| compound | space group | method | result |
|---|---|---|---|
| LaNi2GeP | I4mm | r2SCAN | ⟨ε2^inter⟩ (800–2500 nm) 22 |
| AgBa2Pt4Sn3 | P-4m2, No. 115 | r2SCAN | occupation n_5s per Sn atom 1.6; EF-referenced center of mass of the occupied Sn 5s partial DOS -7.61 eV; occupation n_5p per Sn atom 2.9; EF-referenced center of mass of the occupied Sn 5p partial DOS -3.19 eV |
| Fe4P4Ta5 | I4/m, No. 87 | r2SCAN | plasma frequency 1.76 eV; root mean square (RMS) electron velocity on the Fermi surface 1.75 ×10⁵ m/s; product of resistivity and mean free path 31.8 ×10⁻¹⁶ Ω m²; min. plasma freq. 1.70 eV; maximum Drude plasma frequency 1.88 eV; electrical resistivity times electron mean free path (ρ·λ) for transport along the best axis 30.2 ×10⁻¹⁶ Ω m² |
| BaO6SrWY | P-1, No. 2 | r2SCAN+U | cell volume per atom 14 Å^3/atom |